Compound  System  Method  Remark  Result
gaseous ReBr5  name: rhenium pentabromide  binary-encounter-Bethe (BEB) theory on G0W0 levels//ωB97X-D3(BJ)  not checked against measurements  total electron-impact ionization cross section at 10 eV 0.157 Å²; total electron-impact ionization cross section at 12 eV 1.98 Å²; total electron-impact ionization cross section at 15 eV 6.51 Å²; total electron-impact ionization cross section at 20 eV 13.5 Å²; total electron-impact ionization cross section at 30 eV 21.7 Å²; total electron-impact ionization cross section at 50 eV 26.9 Å²
amorphous In-Ga-Zn-O (In:Ga:Zn = 1:4:1)  Ga atom (with a share of the trapped electrons; neighbours O at 1.86, 1.86 and 1.95 Å; nearest metal In at 2.59 Å; 3.9 Å from the defect) at interstitial H (charge -1; as a hydroxyl; nearest metals Ga at 2.5 Å, Zn at 2.5 Å, Ga at 2.5 Å, Ga at 2.5 Å and Ga at 2.7 Å)  LAK ΔSCF on r2SCAN geometries  not checked against measurements; a learned potential made the glass; metals trap two of the electrons, and in HSE06 such forms are almost never as stable as charge +1; includes a lasting rearrangement of the glass; without the cell's charged background, about 0.2 eV higher per unit of positive charge  Ga 2p core-level binding energy shift relative to the Ga average in the defect-free film -0.29 eV